formula & case & method & remark & Ru 3d5/2 binding energy (referenced to the Fermi level, calibrated to one measured line) [eV] & Ru 3d5/2 BE shift from the substrate signal [eV] \\
\hline
(2×2)-O_hcp/Ru(0001) at θ_O = 0.25 & surface Ru atom (bonded to O and 9 Ru, and to N of the adsorbate; 0.9 Å below the adsorbate-free surface's top heavy atom; one of 2 alike) beside intact adsorbed Hf(NEtMe)4, coverage 0.57 per nm² & PBEsol ΔSCF on r2SCAN+rVV10 geometries & its lab check passed, but had no case like this & 280.14 & 0.14 \\